rhombohedral InZnPSe [R3m, no. 160], temperature: 300; Boltzmann equation in PBEsol; PBEsol-BTE ⟨κ_lat⟩ at 300 K: 14.61 W m-1 K-1; lattice thermal conductivity along the least conductive direction at 300 K (BTE, PBEsol): 13.45 W m-1 K-1; κL,max/κL,min at 300 K from the PBEsol phonon BTE: 1.13; mean frequency-normalised phonon broadening at 300 K from Boltzmann transport with the PBEsol functional: 0.82 %; relative contribution of phonon coherences to the lattice thermal conductivity at 300 K (BTE, PBEsol): 0.47 %
tetragonal BeCd3S4 [I-42m, no. 121], temperature: 300; Boltzmann equation in PBEsol; PBEsol-BTE ⟨κ_lat⟩ at 300 K: 6.87 W m-1 K-1; lattice thermal conductivity along the least conductive direction at 300 K (BTE, PBEsol): 6.26 W m-1 K-1; κL,max/κL,min at 300 K from the PBEsol phonon BTE: 1.15; mean frequency-normalised phonon broadening at 300 K from Boltzmann transport with the PBEsol functional: 1.37 %; relative contribution of phonon coherences to the lattice thermal conductivity at 300 K (BTE, PBEsol): 1.68 %
monoclinic ordered CuTe0.5Se1.5 [Cc, no. 9], temperature: 300; Boltzmann equation in PBEsol; PBEsol-BTE ⟨κ_lat⟩ at 300 K: 0.63 W m-1 K-1; lattice thermal conductivity along the least conductive direction at 300 K (BTE, PBEsol): 0.55 W m-1 K-1; κL,max/κL,min at 300 K from the PBEsol phonon BTE: 1.41; mean frequency-normalised phonon broadening at 300 K from Boltzmann transport with the PBEsol functional: 7.26 %; relative contribution of phonon coherences to the lattice thermal conductivity at 300 K (BTE, PBEsol): 29.21 %
full-Heusler TiFe2Si, temperature: 300; Boltzmann equation in PBEsol; PBEsol-BTE ⟨κ_lat⟩ at 300 K: 62.85 W m-1 K-1; lattice thermal conductivity along the least conductive direction at 300 K (BTE, PBEsol): 62.85 W m-1 K-1; κL,max/κL,min at 300 K from the PBEsol phonon BTE: 1.00; mean frequency-normalised phonon broadening at 300 K from Boltzmann transport with the PBEsol functional: 0.19 %; relative contribution of phonon coherences to the lattice thermal conductivity at 300 K (BTE, PBEsol): 0.33 %
tetragonal ordered BeTe0.75Se0.25 [P-4m2, no. 115], temperature: 300, grain: 20; Boltzmann equation in PBEsol; PBEsol-BTE ⟨κ_lat⟩ at 300 K: 44.82 W m-1 K-1; lattice thermal conductivity along the least conductive direction at 300 K (BTE, PBEsol): 35.45 W m-1 K-1; κL,max/κL,min at 300 K from the PBEsol phonon BTE: 1.40; mean frequency-normalised phonon broadening at 300 K from Boltzmann transport with the PBEsol functional: 0.25 %; relative contribution of phonon coherences to the lattice thermal conductivity at 300 K (BTE, PBEsol): 0.19 %; mean phonon thermal conductivity κph at 300 K and 20 nm grain size from the Boltzmann transport equation with PBEsol force constants: 6.38 W m-1 K-1
AgGaTe2 [I-42d], temperature: 300; Boltzmann equation in PBEsol; PBEsol-BTE ⟨κ_lat⟩ at 300 K: 2.47 W m-1 K-1; lattice thermal conductivity along the least conductive direction at 300 K (BTE, PBEsol): 2.47 W m-1 K-1; κL,max/κL,min at 300 K from the PBEsol phonon BTE: 1.01; mean frequency-normalised phonon broadening at 300 K from Boltzmann transport with the PBEsol functional: 2.61 %; relative contribution of phonon coherences to the lattice thermal conductivity at 300 K (BTE, PBEsol): 3.45 %; vs experiment: thermal conductivity 1 W/(m K) (chalcopyrite, 300 K)
rhombohedral AlSc3O6 [R-3, no. 148], temperature: 300; Boltzmann equation in PBEsol; PBEsol-BTE ⟨κ_lat⟩ at 300 K: 16.42 W m-1 K-1; lattice thermal conductivity along the least conductive direction at 300 K (BTE, PBEsol): 14.86 W m-1 K-1; κL,max/κL,min at 300 K from the PBEsol phonon BTE: 1.16; mean frequency-normalised phonon broadening at 300 K from Boltzmann transport with the PBEsol functional: 1.17 %; relative contribution of phonon coherences to the lattice thermal conductivity at 300 K (BTE, PBEsol): 4.59 %
alpha-W2La2O9, temperature: 300; Boltzmann equation in PBEsol; PBEsol-BTE ⟨κ_lat⟩ at 300 K: 1.87 W m-1 K-1; lattice thermal conductivity along the least conductive direction at 300 K (BTE, PBEsol): 1.39 W m-1 K-1; κL,max/κL,min at 300 K from the PBEsol phonon BTE: 1.68; mean frequency-normalised phonon broadening at 300 K from Boltzmann transport with the PBEsol functional: 3.12 %; relative contribution of phonon coherences to the lattice thermal conductivity at 300 K (BTE, PBEsol): 24.05 %